LiAl3ON3H in C2/m
functional: r2SCAN
calculated density: 2.73 g/cc
energy above the lowest-energy combination of other phases: 38 meV per atom
cohesive energy (E_coh): 5.20 eV per atom

Nb8AlSb5 in I422
functional: r2SCAN
calculated density: 8.10 g/cc
energy above the lowest-energy combination of other phases: 96 meV per atom
cohesive energy (E_coh): 5.13 eV per atom
electronic DOS g(EF): 0.67 per eV per atom

Ta3NbNi2 in Fmm2
functional: r2SCAN
volume per atom: 15.5 Å^3/atom

AgCo2Se4 in Fd-3m
functional: r2SCAN+rVV10
volume per atom: 18.8 Å^3/atom